First-principles data

We ran r2SCAN meta-GGA on hexagonal KZnP in P6$_{3}$/mmc, No. 194 (-1% biaxial strain parallel to (0001)) and found that its energy relative to the unstrained structure is 2.918 meV/atom and its average in-plane stress (tensile positive) is -1.671 GPa.
When the barium titanium molybdenum oxide Ba2TiMoO6 in I4/mmm (same cell size and shape as Sr2TiMoO6) is calculated with HSE06 hybrid DFT, the theoretical energy gap is 0.00 eV.
We ran SevenNet-l3i5 (machine-learned potential) on BaNbO3 in P63/mmc and found that its shear modulus (VRH average) is 43.99 GPa, its Hill-averaged Young's modulus is 116.7 GPa, its C11 is 166.2 GPa, its C12 is 76.57 GPa, its C13 is 79.86 GPa and its C33 is 204.2 GPa.
We ran DFT (PBEsol) on monoclinic Sn$_{2}$STe in Pm, No. 6 (+0.75% biaxial strain parallel to (010)) and found that its unit cell dimension a is 4.474 Å, its length of lattice vector b is 4.212 Å, its unit cell dimension c is 6.251 Å, its mass density is 5.625 g/cm3, its average nearest-neighbour interatomic distance is 2.761 Å and its min. S–1NN distance is 2.629 Å.
When trigonal GaBSb$_{2}$ in P3m1, No. 156 is calculated with PET-OMAD-S (machine-learned potential), the volume per atom is 22.7 Å³/atom.
When tetragonal Ni$_{2}$Al$_{5}$ in I4/mmm, No. 139 (-1.2% strain applied along the [110] axis) is calculated with EAM (force field), the volume per atom is 13.4 Å³/atom.
We ran EAM (force field) on tetragonal CoAl$_{4}$ in I4/m, No. 87 (+1.6% strain applied along the [001] axis) and found that its volume per atom is 15.5 Å³/atom.
We ran MACE-MPA-0 (machine-learned potential) on rhombohedral In$_{2}$GaAlSe$_{6}$ in R3, No. 146 and found that its volume per atom is 23.9 Å³/atom.
When orthorhombic TiTaNb$_{2}$Ru$_{4}$ in Amm2, No. 38 (external pressure of 2 GPa) is calculated with r2SCAN meta-GGA, the D(E) averaged from about 0.2 eV below to about 0.2 eV above E$_{F}$ is 0.881 states/eV per atom.
When monoclinic MgZn$_{2}$O$_{3}$ in Cm, No. 8 (+2.4% [100] uniaxial strain, lateral dimensions fixed) is calculated with rigid-ion Morse (force field), the energy relative to the unstrained structure is 3.614 meV/atom and the applied uniaxial stress (σ > 0 for tension) is 4.055 GPa.
When trigonal Sn$_{2}$V$_{4}$C$_{3}$Ge$_{3}$ in P3m1, No. 156 is calculated with DFT-LDA, the formation enthalpy is 0.62 eV atom⁻¹.
When Al2WMo in C2/m (-1% biaxial strain in the (001) plane) is calculated with PET-MAD-S 1.6 (machine-learned potential), the volume per atom is 14.9 Å³/atom.
When rhombohedral LiHTa$_{2}$O$_{6}$ in R3, No. 146 is calculated with AM05 (remark: doubtful), the conduction-band effective mass is 1.43 m₀.
When orthorhombic MgNiF$_{4}$ in Cmmm, No. 65 is calculated with PET-OMat-S (machine-learned potential) (remark: without LO-TO splitting), the top zone-centre optical mode is 501 1/cm.
When monoclinic Au$_{5}$Cu$_{3}$Sn$_{8}$ in P2/m, No. 10 (+1% strain applied along the [001] axis) is calculated with PET-MAD-S 1.6 (machine-learned potential), the energy relative to the unstrained structure is 0.758 meV/atom and the applied uniaxial stress (σ > 0 for tension) is 1.117 GPa.
We ran DFT (PBE) on orthorhombic BaAg$_{2}$ZrTe$_{4}$ in Cmm2, No. 35 and found that its theoretical energy gap is 1.29 eV.
We ran MS2 on LaPt2GeAs in Pmm2 and found that its D(E) averaged from about 0.2 eV below to about 0.2 eV above E$_{F}$ is 0.508 states/eV per atom.
When hexagonal BaTiO3 in P63/mmc (+6.75% shear strain between [0001] and [1-100]) is calculated with DFT (PBE), the energy relative to the unstrained structure is 11.25 meV/atom and the τ is 4.044 GPa.
We ran GLLB-SC on PAsO4 in Pnma (-2% biaxial strain in the (100) plane) and found that its hole effective mass m$_{h}$* harmonically averaged over directions is 2.364 m₀.
We ran DFT (PBEsol) on LiAg2Sn in Pm-3m and found that its maximum phonon frequency at Γ (simulation cell) is 408.4 1/cm.
We ran PBE+U on Sr3CdMn4O8 in Pmmm and found that its unit cell dimension a is 3.433 Å, its length of lattice vector b is 4.094 Å and its unit cell dimension c is 16.27 Å.
When trigonal Bi$_{3}$Te$_{2}$Se in P3m1, No. 156 is calculated with GFN1-xTB (tight binding), the volume per atom is 29.5 Å³/atom.
We ran PBE0@PBE on Al2TeSe in R3m and found that its theoretical minimum direct band gap is 2.586 eV.
When KBi2 in Fd-3m (+3.6% biaxial strain in the (001) plane, other dimensions held) is calculated with revPBE (remark: doubtful), the D(E) averaged from about 0.2 eV below to about 0.2 eV above E$_{F}$ is 0.629 states/eV per atom.